DFT results

Cr3N2, (0001) film, thickness ≈ 7 Å, P substituted for the outermost N; HSE03; work function 5.46 eV
Cu2Mg2Ca (#36), (110) surface plane, film thickness 8.1 Å; HSE06; work function 3.45 eV
CoNbP (#62), (010) surface plane, film thickness 3.6 Å; mBEEF; work function 4.47 eV
Y3PTe2, (10-10) film, thickness: approx. 11 Å, indexing: ordered cell, substitution: Se for outermost Te; LDA; work function 3.43 eV
C14 Fe2Hf, (10-10) surface plane, film thickness 8.4 Å; r²SCAN+rVV10; work function 4.02 eV
Pd3PtMg2 (#65), (010) surface plane, film thickness 6.1 Å; HSE06; work function 4.27 eV
BiSn2Sr2, (110) film, thickness: approx. 9 Å, indexing: ordered cell, substitution: Cd for outermost Sn; HSE06; work function 2.63 eV
SrLaIn (P63/mmc), (11-20) surface, 11.2 Å film; r²SCAN+SOC; work function 3.16 eV